compound; space group; system; theory; remark; E_f [eV]
orthorhombic BaMgF₄; #36; neutral magnesium vacancy, Mg-rich; r2SCAN; -; 12.73
rhombohedral Tl₃USb₃S₈; #166; neutral sulfur vacancy, site 6c at 0 0 0.26, S-rich; r2SCAN+rVV10; Another defect let the crystal relax to a form that is 4 meV per atom lower, so the crystal is unstable at 0 K; 1.38
orthorhombic Y₃Co₂Ge₃; #63; neutral cobalt vacancy, Co-rich; r2SCAN; -; 0.95
Ca3GeO; Pnma; neutral Ca vacancy, site 8d at 0.24 0.02 0.74, Ca-rich; r2SCAN; -; 1.63
NiCu3; Pm-3m; neutral Ni vacancy, Ni-rich; r2SCAN; -; 1.03
monoclinic NaGeTaO₅; #15; neutral tantalum vacancy, Ta-rich; r2SCAN; -; 17.14
cubic MnRh; #221; neutral manganese vacancy, Mn-rich; r2SCAN; -; 2.58
tetragonal MnFe₈; #139; neutral manganese vacancy, Mn-rich; r2SCAN; -; 1.36